Calculated properties

α-cristobalite SiO2(101) with 4.9 single silanols per nm², band of the bend of OH bonded to Si (mixed with the Si-O stretch of OH bonded to Si; motion of the slab's own bonds; the 2nd highest in wavenumber of 3 such; one mode per cell) at the reacting site before the step Hf-O-H* + HfCl4 → Hf-O-HfCl3* + HCl (earlier: HfCl4 binds at O-H and loses Cl as HCl, then H2O replaces the grafted group's Cl with OH, releasing HCl (three times)), 1.6 nm² cell
functional: r2SCAN+rVV10
remark: not checked against measurements
IR intensity per cell with the field normal to the surface: 5.4 km/mol